When Mo2WO9 in P-3m1, #164 is calculated with MACE-MPA-0 (machine-learned potential), the mean atomic volume is 14.3 Å³/atom.
When a neutral As_i center in BaTi2As2O in P4/mmm, #123 (supercell size: 24 atoms) is calculated with PBE, the largest displacement magnitude among host-lattice atoms is 1.175 Å.
We ran r²SCAN+rVV10 on the (001) surface of rock-salt ZrN in Fm-3m (20.5 Å film) and found that its DOS within ~0.2 eV of EF is 0.335 states/eV per atom.
When a neutral v_S center in ordered SnS0.5Se0.5 in R-3m, #166 (supercell size: 32 atoms) is calculated with PBEsol, the average displacement of first-nearest-neighbor atoms away from the defect site is -0.090 Å and the largest displacement magnitude among host-lattice atoms is 0.248 Å.
When yttrium monoaluminate in Imma, #74 is calculated with PBE, the a is 5.249 Å, the lattice constant b is 7.501 Å, the cell parameter along the c axis is 5.278 Å, the theoretical density is 5.239 g/cm³, the average nearest-neighbour interatomic distance is 1.974 Å and the average distance from Y to its 5 nearest neighbors is 2.322 Å. Experiment gives YAlO3 (orthorhombic, Pnma) a density of 5.35 g/cm³ (single crystal, undoped).
When In substituting for Ge in a sheet of SnGeSe4 (25% In) is calculated with HSEsol (remark: doubtful: the k-mesh, or the interpolation on it, may be too coarse), the IP is 6.43 eV.
We ran SevenNet-0 (machine-learned potential) on a two-dimensional crystal of PdPtCl4 (remark: doubtful: it relaxed to a cell whose proportions differ from the given one's by over 8%) and found that its E_f is -0.48 eV/atom.
When the (010) surface plane of Pd7Se2 in P21/c, #14 (film 10.7 angstroms in thickness) is calculated with LDA (remark: doubtful: it includes the strain energy of another functional's geometry), the surface energy σ is 1.49 J m⁻².
We ran PBE+D3(BJ) on ordered Cd0.4Zn0.6S in R3m, #160 and found that its calculated lowest direct band-gap energy E_dir is 1.505 eV.
We ran HSE06 on the (11-20) surface plane of InGaAlAs3 in P3m1, #156 (film 8.3 angstroms in thickness) and found that its calculated bandgap energy is 1.83 eV.
We ran SevenNet-l3i5 (machine-learned potential) on a neutral v_O center (next to 2 Ta) in K2TaNbO6 in P4/mmm, #123 (30-atom simulation cell, with respect to the elemental phases) and found that its defect formation energy is 5.19 eV.
We ran revPBE on the (110) surface of BeTe in F-43m (17.8 Å film) and found that its surface energy σ is 0.41 J m⁻².
We ran PBEsol on the (110) surface plane of TiTaAl2 in Pmmm, #47 (film 4.6 angstroms in thickness) and found that its surface energy σ is 2.00 J m⁻².
We ran PBEsol on the (11-20) surface of SnCdTe2 in R-3m (4.4 Å film) and found that its electron affinity is 4.14 eV.
We ran PBEsol on a Cd_Al center in MgCu2-type CaAl2 (1 out of 32) (remark: doubtful) and found that its substitutional energy is 0.30 eV.
We ran PBEsol on a Ga_Zn center in zinc monoselenide (1 out of 16) and found that its substitutional energy is 1.36 eV.